| formula | symmetry | system | method | remark | result |
|---|---|---|---|---|---|
| CdSc2Te4 | I-4 | uniaxially strained by -1.5% along [001] | r²SCAN | - | lattice parameter a 6.443 Å; c-axis lattice parameter 12.57 Å; theoretical density 4.534 g cm⁻³; average distance from each atom to its closest neighbor 2.806 Å; minimum first-shell coordination distance d_min of Cd 2.856 Å; largest Cd–ligand distance in the first coordination shell 2.856 Å |
| PbGe | P6_3mc | - | r²SCAN | - | volume per atom 32 Å³/atom |
| Mg3CuCl8 | - | sheet, +1.6% biaxial strain in its plane | PBE | - | magnetization M 0.1 Bohr magnetons per atom |
| WMn2Sn | Fm-3m | biaxially strained by +3.6% in the (001) plane, cell otherwise fixed | PBE | doubtful | average DOS within approximately ±0.2 eV of the Fermi level 0.351 states/eV per atom |
| Sn2SbNbO6 | Amm2 | - | LDA+U | - | calculated lowest direct bandgap 1.245 eV |
| TiW | Pmmn | - | PBEsol | doubtful | average electron speed at the Fermi level 3.034 10⁵ m/s |
| Nb2WMoS8 | Cm | biaxially strained by -3.6% in the (100) plane, cell otherwise fixed | LDA | - | calculated bandgap energy 0.0 eV |
| ordered Sn0.5Ge0.5S2 | - | sheet | SCAN | - | calculated lowest direct bandgap 1.441 eV |
| LaRu2Ge2 | I4/mmm | on the lattice of HoRu2Ge2 | PBEsol | - | average DOS within approximately ±0.2 eV of the Fermi level 0.460 states/eV per atom |
| TiPBr | - | sheet, uniaxially strained in-plane by +3%, normal to a shortest lattice vector | PBEsol | - | lattice parameter a 3.487 Å; lattice constant b 4.959 Å; average distance from each atom to its closest neighbor 2.480 Å; vertical height h between the lowest and highest atoms 5.470 Å; minimum first-shell coordination distance d_min of P 2.429 Å; largest P–ligand distance in the first coordination shell 2.479 Å |
| ordered WSe1.75Te0.25 | P3m1 | -1.2% equibiaxial strain in (0001) | PBE+D3(BJ) | - | E_strain 4.217 meV atom⁻¹; mean biaxial stress (tension positive) -2.824 GPa |
| TiMg | Pm-3m | - | MACE-MPA-0 (machine-learned potential) | without LO-TO splitting | highest optical phonon frequency at Γ 295 cm⁻¹ |